formula; theory; remark; result
CH2CO(a) → CH2(a) + CO(a) on the ruthenium (10-15) surface; harmonic transition-state theory on rev-vdW-DF2; "this method missed its lab check on barriers; the saddle is mainly another motion than the bond's breaking"; "log₁₀ of the forward rate constant kf (s⁻¹) at 200 °C 6.3; log₁₀ of the forward rate constant kf (s⁻¹) at 300 °C 7.7; log₁₀ of the forward rate constant kf (s⁻¹) at 400 °C 8.6; 300 °C reverse rate constant per site at unit coverages, log10(k/s⁻¹) 1.3; log10 of the probability of reaction per surface impingement from the gas at 300 °C 0.0"
the reaction CH2CC* → CHCC* + H* on Mo(321); harmonic transition-state theory on rev-vdW-DF2; this method missed its lab check on barriers; "log₁₀ of the forward rate constant kf (s⁻¹) at 200 °C 8.8; log₁₀ of the forward rate constant kf (s⁻¹) at 300 °C 9.5; log₁₀ of the forward rate constant kf (s⁻¹) at 400 °C 10.0; 300 °C reverse rate constant per site at unit coverages, log10(k/s⁻¹) 3.9"
CH2CH(CH)O* → CH2CH(C)O* + H* on Rh(211); harmonic transition-state theory on optB88-vdW//rev-vdW-DF2; the same calculation in rev-vdW-DF2 missed its lab check on barriers; "log₁₀ of the forward rate constant kf (s⁻¹) at 200 °C 8.7; log₁₀ of the forward rate constant kf (s⁻¹) at 300 °C 9.5; log₁₀ of the forward rate constant kf (s⁻¹) at 400 °C 10.1; 300 °C reverse rate constant per site at unit coverages, log10(k/s⁻¹) 4.8"